Calculated properties

We ran HSE06 on r2SCAN+rVV10 geometries on polar orthorhombic (Pca21) Hf0.5Zr0.5O2 with Mg on 6.25% of the cation sites and Nb on 12.5% of the cation sites (stress-free, one quasi-random Hf13Zr13Nb4Mg2O64 cell, uniform polarization reversal through the tetragonal structure) (remark: the tetragonal structure is distorted) and found that its calculated band gap (at the transition state) is 4.49 eV. We ran HSE06 on a regular C-C bond with an additional S near the polar 4H-SiC/SiO2 interface (model 4) (1.1 Å inside 4H-SiC from interface 1, SiO2/4H-SiC on the (0001) Si face) (remark: one site in one model) and found that its net spin moment (charge state -2) is 0.00 μB, its length of the S atom's shortest bond, to C (charge state -2) is 1.792 Å and its intrinsic atomic orbital (IAO) charge of the S atom (charge state -2) is -0.32 e. When carbon-doped AlP (F-43m) with a dopant concentration of 7.6×10²⁰ atoms/cm³ (3.12% of the phosphorus replaced) (neutral dopants in a periodic supercell, undoped r2SCAN lattice parameters, without SOC) is calculated with HSE06 on r2SCAN geometries (remark: not checked against measurements), the shift on doping of the lowest level into which the conduction band edge splits is 0.031 eV, the spectral weight of the lowest level into which the conduction band edge splits is 66 %, the shift on doping of the second-lowest level into which the conduction band edge splits is 0.131 eV and the spectral weight of the second-lowest level into which the conduction band edge splits is 33 %. We ran r2SCAN molecular dynamics on one impact of a neutral 25 eV Ar atom on β-Si3N4(0001) with 6.0 NH2 and 6.0 NH groups per nm², Cl-substituted at 4.0 NH2 sites per nm² (along the normal, straight-in line passing 1.45 Å from Cl (z = +0.3 Å) and 1.65 Å from H (z = −0.8 Å), z from the top, slab at 0 K) (remark: one trajectory, not a mean) and found that its greatest recoil energy of any of the slab's N atoms is 4.09 eV, its greatest recoil energy of any of the slab's H atoms is 0.79 eV and its greatest recoil energy of any of the slab's Cl atoms is 6.13 eV. We ran binary-encounter-Bethe (BEB) theory on G0W0 levels//ωB97X-D3(BJ) on gaseous CrCpF (name: (cyclopentadienyl)fluorochromium) (remark: not checked against measurements) and found that its peak total electron-impact ionization cross section is 16.6 Å² and its electron energy at the peak of the ionization cross section is 83 eV. We ran ωB97M-V//r2SCAN+rVV10 on the reaction Hf* + 4 F* + NH3(g) → Hf vacancy + HfF3(NH2)(g) + HF(g) at a top Hf atom (originally bonded to 6 F) on HfF4(100) (1.52 nm² cell) (remark: r2SCAN+rVV10 missed its lab check on which materials etch) and found that its overall reaction energy per atom removed is 4.82 eV. We ran r2SCAN molecular dynamics on one impact of a neutral 35 eV Ar atom on GaN(0001) with three Cl for every four top Ga atoms (incident along the normal, aimed at a point 0.1 Å from the middle of the widest gap between the top atoms, trajectory axis 0.89 Å from Ga sitting 0.1 Å below the top and 0.96 Å from N sitting 0.7 Å below the top, slab temperature 0 K) (remark: one trajectory, not a mean) and found that its greatest depth of the Ar (below the host's highest atom, negative above it) is -0.50 Å, its closest approach of the projectile to any Cl atom is 2.26 Å, its closest approach of the projectile to any Ga atom is 1.54 Å, its closest approach of the projectile to any N atom is 1.84 Å, its greatest recoil energy of any of the slab's N atoms is 3.08 eV and its greatest recoil energy of any of the slab's Ga atoms is 9.05 eV. When an O vacancy in amorphous In-Mg oxide (In:Mg = 5:1) (mean over sites, Fermi level at the conduction band minimum, against ½O2) is calculated with HISS (remark: a learned potential made the glass; not checked against measurements; some of its traps are shallow in r2SCAN, and may ionise in a larger cell), the formation energy (charge 0) is 3.79 eV. We ran r2SCAN on HSE06 geometries on S on a lattice site paired with interstitial H in C [Fd-3m] (charge 0, spin 1/2, about Cs symmetry, nucleus: S with 1 H at 1.28 Å and 4 C at 1.71 to 1.78 Å, part of the defect and with the most spin) (remark: the isotropic part lacks core polarization) and found that its isotropic ³³S hyperfine coupling a is 87.4 MHz and its axial ³³S hyperfine coupling b (A∥ = a + 2b) is 25.5 MHz. When a W atom (in Cl5W; bonded to 5 Cl, and to O of the surface) of reacted WCl6 (split into Cl5W (on Hf and O) and Cl (on Hf)) on hydroxylated monoclinic HfO2(-111) surface (2.3 terminal OH/nm², 2.3 bridging OH/nm²) (coverage = 0.76/nm2) is calculated with PBEsol ΔSCF on r2SCAN+rVV10 geometries (remark: not checked against measurements; other products may be lower; less sure, as electrons probably drifted into a level that the hole pulls down; less sure for a transition metal in a compound), the core-level W 4f7/2 binding-energy shift (relative to W bonded to 6 Cl in gaseous WCl6) is -2.09 eV. We ran RPBE on r2SCAN geometries on a PKA on the Al sublattice of AlSb [F-43m] (single 13.1 eV recoil event, 4 Sb nearest neighbours, 144-atom supercell at 0 K, initial velocity ~3° from [111] and 3° from the vector to one of those neighbours, aimed to miss the Sb atom 2.7 Å ahead by 0.1 Å) (remark: not checked against measurements) and found that its potential energy over the perfect crystal's (at the trajectory's highest frame) is 11.16 eV. When CH2CHCH2* on Al/Ir-terminated IrAl(110) precovered with 5.9 Al(CH3)/nm² (in-plane cell area 1.02 nm²) is calculated with optB88-vdW//rev-vdW-DF2 (remark: the same calculation in rev-vdW-DF2 missed its lab check on clean surfaces; it binds differently on the clean surface), the change in adsorption energy from the clean surface (positive if weaker) is 2.06 eV.